Calculations on MnP-type NiSi with Ni substituted on Si sites at the (111) twin boundary (most stable site, one antisite atom per 1.14 nm²) with r2SCAN meta-GGA yield a shortest Ni-Si bond length at the antisite atom of 2.22 Å, a distance from the Ni antisite atom to the nearest other Ni atom of 2.43 Å, a Bader atomic charge, Ni antisite atom of -0.56 e and a site volume of the Ni antisite atom by Voronoi analysis of 10.7 Å^3.